Computed values

1. Mg3Sc3Rh2 [P-62m], neutral point defect V_Mg, 24-atom cell: DFT-PBEsol density of states within about 0.4 eV of the Fermi level 0.724 states/eV per atom
2. orthorhombic CuGeO3, point defect Se_Ge, 12.5% Se: r²SCAN+rVV10 (remark: not the ground state) lattice constant a 8.221 Å, lattice constant b 3.000 Å, lattice constant c 4.768 Å, mean distance from the doped site to its 4 nearest neighbours 1.887 Å, change in volume per atom 0.960 %
3. Sn3GeS4Se4, N substituting for S (site 3 of 4) in a sheet, 1 in 12: DFT-HSE06 (remark: doubtful) work function 6.56 eV
4. YNiIn2 [Cmcm], (001) surface, 10.9 Å film: DFT-PBEsol computed band gap 0.00 eV